Simulation summary

At the rMS-RPBEl level, a neutral copper monovacancy (site 3 of 3) in Mg-Sc-Cu compound Mg2ScCu9 in C2/m (36 atoms per supercell) shows an electronic DOS in a window of about ±0.4 eV centered on the Fermi energy of 0.453 states/eV per atom.
At the r2SCAN+SOC level, a neutral silver-on-magnesium antisite defect in Mg-Ag-Cu compound MgAg2Cu in I-4m2 (36 atoms per supercell) shows an electronic DOS in a window of about ±0.4 eV centered on the Fermi energy of 0.278 states/eV per atom.
According to optPBE-vdW, a (100) slab of Pb3S2Se in Immm (thickness t = 10.5 Å) (remark: doubtful: it includes the strain energy of another functional's geometry) has a γ_surf of 0.59 J m⁻².
At the r2SCAN+D3(BJ) level, a sheet of Hf2VS4Se2 in C2/m (1 layer) shows a net magnetic moment μ of 0.11 μB per atom.
At the GGA-PBEsol level, a (101) slab of Ca-Co-Sn compound CaCo2Sn2 in I4/mmm (thickness t = 3.9 Å) shows a γ_surf of 1.15 J m⁻².
According to PET-MAD-S 1.6 (machine-learned potential), a neutral In vacancy (site 3 of 3) in In3Ga4AsSb6 in P1 (28-atom cell, from the pure elements) has a ΔE_f of 2.39 eV.
According to GGA-PBEsol, a (110) slab of MgCu2SiS2Se2 in Fmm2 (thickness t = 5.5 Å) has an EA of 4.37 eV.
According to rSCAN, a neutral scandium monovacancy in Sc6InN7 (scandium indium nitride) in R-3 (28 atoms per supercell) (remark: doubtful: the moment doesn't fit the electron count, so bands are partly filled on this k-mesh) has a total spin magnetic moment of the cell of 1.887 μB and a highest spin magnetic moment among all atomic sites of 0.393 μB.
At the HSE level, a (010) slab of Sn6AsTe3S2 in C2/m (thickness t = 12.7 Å) shows an electronic DOS in a window of about ±0.2 eV centered on the Fermi energy of 0.237 states/eV per atom.
According to HSEsol, a (010) slab of In2B2As3Sb in Cm (thickness t = 7.4 Å) (remark: doubtful: this k-mesh is coarse for a metal) has an EA of 4.20 eV.
According to r²SCAN, a (100) slab of ScAlGe (scandium aluminum germanide) in C2/m (thickness t = 16.4 Å) has a γ_surf of 1.02 J m⁻².
According to PET-OMAD-S (machine-learned potential), a (100) slab of Zr-Ag compound ZrAg2 in I4/mmm (thickness t = 5.3 Å) has a γ_surf of 1.72 J m⁻².
At the N12-SX level, a (100) slab of Ba2InO3Br in P4/nmm (thickness t = 8.5 Å) shows an EA of 2.93 eV.
At the r2SCAN+rVV10 level, a (110) slab of SrO2 (strontium peroxide) in Immm (thickness t = 9.1 Å) shows an EA of 1.29 eV.
At the r²SCAN level, a (001) slab of Y-Rh-Ga compound Y6Rh5Ga in Immm (thickness t = 14.5 Å) shows a γ_surf of 1.29 J m⁻².
According to WC, Pb substituting for Ga in WCr4Ga in F-43m (1 in 4) (remark: doubtful: it includes the strain energy of another functional's geometry) has a substitutional energy of 2.39 eV.
At the r²SCAN level, Sr substituting for Y (next to 12 Ni and 4 Y) in Y3Ni8Ag in R3m (1 in 9) shows an electronic DOS in a window of about ±0.4 eV centered on the Fermi energy of 0.798 states/eV per atom.
At the r²SCAN level, zinc at the indium position in InAl5P3Sb3 in P3m1 (substituted fraction x = 1/4) shows a length of lattice vector a of 4.122 angstrom, a length of lattice vector c of 20.58 angstrom, an average distance from the dopant site to its 4 nearest neighbors of 2.521 angstrom and a ΔV_atom/V_atom of -1.384 %.
According to GGA-PBEsol, a neutral nitrogen-on-sulfur antisite defect in PbC2N2S2 in C2/c (28 atoms per supercell) has a total spin magnetic moment of the cell of 1 μB and a highest spin magnetic moment among all atomic sites of 0.218 μB.
According to PET-MAD-S 1.6 (machine-learned potential), RbTlAu2I4 (rubidium thallium gold iodide) in I222 (remark: without LO-TO splitting) has a top zone-centre optical mode of 184 1/cm.
At the TM level, Cd substituting for Si (site 2 of 2) in α-Si3N4 in P31c (1 in 12) (remark: doubtful: the moment doesn't fit the electron count, so bands are partly filled on this k-mesh) shows a total spin magnetic moment of the cell of 1.507 μB and a highest spin magnetic moment among all atomic sites of 0.342 μB.
At the SevenNet-0 (machine-learned potential) level, Pb4SeTeS2 in Cmmm shows a ΔE_f of -0.49 eV/atom.
According to LDA, hafnium at the tin position in CdI2-type tin diselenide (dopant: Hf, 16.7%) (remark: doubtful: it relaxed to a cell whose proportions differ from the given one's by over 8%) has a theoretical gap between the highest occupied and lowest unoccupied levels of 0.000 eV.
At the TASK level, La2OS2 in Ibam shows a theoretical largest gap near E_F of 2.287 eV and a theoretical gap between the highest occupied and lowest unoccupied levels of 2.287 eV.